tetragonal Pb₂TeS(110) (P4/mmm), 6.3 Å thin film
functional: PBEsol
γ_surf: 0.13 J/m²